When ordered Hf0.5Ti0.5Ru (space group Fm-3m, no. 225) (+2.4% isotropic strain within the (001) plane) is calculated with HSE06 (remark: without LO-TO splitting), the highest Γ-point phonon frequency is 239 cm^-1.

We ran PBEsol on PtAg (space group Pmmn) and found that its mass per unit volume is 15.95 g/cm³, its mean nearest-neighbour distance is 2.744 Å, its cell length a is 2.790 Å, its unit-cell parameter b is 4.695 Å, its cell length c is 4.816 Å and its average distance from the Pt site to its 12 nearest neighbors is 2.836 Å.

When Ta2Ni (space group P4/nmm, no. 129) is calculated with r2SCAN, the ΔHf is -0.13 eV atom⁻¹.

We ran LDA on ZrW (space group Fd-3m, no. 227) and found that its average DOS within approximately ±0.2 eV of the Fermi level is 1.173 states/eV per atom and its Fermi velocity averaged over the Fermi surface is 5.308 10⁵ m/s.

When Cu2TlAlSe2S2 (space group P1, no. 1) is calculated with rev-vdW-DF2 (remark: doubtful: it includes the strain energy of another functional's geometry), the mixing energy relative to Cu2TlAlSe4 and Cu2TlAlS4 in the I-4 structure is 1.656 meV/atom.

We ran r2SCAN on Ti5Pt (space group Cmmm) and found that its average DOS within approximately ±0.2 eV of the Fermi level is 1.179 states/eV per atom, its VRH shear modulus G is 42.61 GPa, its isotropic Young's modulus in the Voigt–Reuss–Hill (VRH) scheme is 116.1 GPa, its Hill-averaged Poisson ratio is 0.362, its polycrystalline longitudinal elastic wave velocity vl is 5.184 km/s and its vt (polycrystal) is 2.411 km/s.

We ran HSE06 on Ba2FeO2F2 (space group I4/mmm, no. 139) and found that its frequency of the lowest Γ-point optical mode (negative values denote imaginary frequencies) is 88.37 cm^-1.

We ran LDA on GeHgSe2 (space group R3m) (on the lattice of SnHgSe2) and found that its calculated direct band gap is 0.446 eV.

When ordered Sr0.5Ca0.5SnTe2 (space group P2/m, no. 10) is calculated with r2SCAN, the average high-frequency dielectric constant is 10.40 and the isotropically averaged refractive index n(λ → ∞) is 3.225.

When Pd4Ge (space group Cmmm, no. 65) is calculated with HSE06 (remark: without LO-TO splitting), the highest Γ-point phonon frequency is 242 cm^-1.

We ran optB86b-vdW on TeSe2 (space group C2/m, no. 12) (+2% strain along the [001] axis, no transverse cell relaxation) (remark: doubtful: it relaxed to a cell whose proportions differ from the given one's by over 8%; without LO-TO splitting) and found that its highest Γ-point phonon frequency is 168 cm^-1.

We ran r2SCAN on Ti6BSb2 (space group P-62m) and found that its ΔHf is -0.61 eV atom⁻¹.

We ran PET-OMat-S (machine-learned potential) on MnCoNi2Te8 (space group C2/m, no. 12) (remark: not the ground state; doubtful: it includes the strain energy of another functional's geometry) and found that its ΔHf is -0.21 eV atom⁻¹.

We ran PBEsol on ordered Cd0.2Mg0.8S0.8Se0.2 (space group R3m, no. 160) and found that its frequency of the lowest Γ-point optical mode (negative values denote imaginary frequencies) is 33.12 cm^-1.

When SrCuO2 (space group Cmmm, no. 65) is calculated with PBEsol+DMFT, the largest local d moment surviving at long times in the paramagnet is 0.166 Bohr magnetons, the largest instantaneous d-electron local moment is 0.750 Bohr magnetons and the mass enhancement m*/m is 1.601.

We ran HSE06 on Ga2GeS (space group I-42d, no. 122) (4 GPa) and found that its cell volume per atom is 21.1 Å^3/atom.